crystal; space group; system; theory; calculated occupied-unoccupied gap [eV]
GaAl3As4; P3m1; neutral Al-on-As antisite (site 4 of 4), 32-atom cell; HSE06; 0.000